Calculated properties

tetragonal Al3V5 (I-4m2, No. 119), (100) surface plane, 9.2 Å film by DFT-PBEsol → density of states within about 0.2 eV of the Fermi level 0.939 states/eV per atom
monoclinic InNiCoSb (P21, No. 4), (100) surface plane, 14.6 Å film by HSE12s+SOC → calculated band gap 0.0 eV
trigonal Zr3S4Se2 (P-3m1, No. 164), vanadium at the Zr position (next to 6 S), 8.33% V by r2SCAN+D3(BJ) (remark: doubtful) → lattice constant c 17.81 Å
tetragonal Co3TaTi2 (P4/mmm, No. 123), point defect Mg_Ti, 1 in 8 by MS-PBEl (remark: doubtful: the cells may be in different spin or electronic states, so their differences needn't come from the stated change) → density of states within about 0.4 eV of the Fermi level 0.657 states/eV per atom, spin polarisation near the Fermi level 22.32 %, net spin moment of the cell 9.736 μB, largest spin moment on one atom 1.160 μB
triclinic Al8Ga2V (P-1, No. 2), (001) surface plane, 20.8 Å film by MS-B86bl (remark: doubtful: it includes the strain energy of another functional's geometry) → surface energy 1.0 J/m2
CaNi3Al2 (P6/mmm), neutral Ni vacancy, 36-atom cell, from the pure elements by BEEF-vdW (remark: doubtful: it includes the strain energy of another functional's geometry) → formation energy 1.6 eV
trigonal GaSrNaF6 (P312, No. 149), point defect O_i⁰, 27-atom cell by MVS → calculated widest gap near the Fermi level 4.551 eV, calculated gap between filled and empty levels 4.551 eV
Ge7C (P-43m) by DFT (LDA) → bulk modulus 89 GPa
YSc4Hf (Amm2), (110) surface, 8.3 Å film by hybrid DFT (HSE06) → density of states within about 0.2 eV of the Fermi level 1.136 states/eV per atom
β-MgMoO4 (C2/m), In substituting for Mg (site 1 of 2), 1 in 4 by DFT-PBEsol → substitution energy 4.5 eV
triclinic BiAlS2 (P-1, No. 2) by DFT-PBEsol → density of states within about 0.4 eV of the Fermi level 0.119 states/eV per atom
monoclinic Y4Se3STe2 (C2, No. 5) by hybrid DFT (HSE06) → shear modulus (Hill average) 23.05 GPa, Young's modulus (Hill average) 58.84 GPa, energy of mixing from Y2Se2Te and Y2S2Te in the Immm structure 4.196 meV/atom, Poisson's ratio (Hill average) 0.276, longitudinal speed of sound in a polycrystal 4.018 km/s, transverse speed of sound in a polycrystal 2.235 km/s
Li4UO5 (I4/m), (110) surface, 18.9 Å film by hybrid DFT (HSE06) → mean distance to the nearest neighbour 1.988 Å, distance between the film's outermost nuclei 17.53 Å, shortest distance between two atoms 1.853 Å
tetragonal Zn2CdSSe2 (I-4m2, No. 119), (100) surface plane, 10.0 Å film by DFT (r2SCAN) → surface energy 0.4 J/m2
orthorhombic In2Se (Cmcm, No. 63) by DFT (r2SCAN) → density of states within about 0.2 eV of the Fermi level 0.221 states/eV per atom
monoclinic VTiO4 (C2/m, No. 12), (001) surface plane, 12.3 Å film by DFT-PBEsol → work function 5.6 eV